First-principles data

Compound	Space group	System	Theory	Remark	Rh local moment for q = 0 (PAW sphere) [Bohr magnetons]	Rh local moment for q = -1 (PAW sphere) [Bohr magnetons]
MgZnSe2	P-4m2	Rh on Mg's site, an ordered alloy	r2SCAN+rVV10	the spin is unsure	1.90	1.45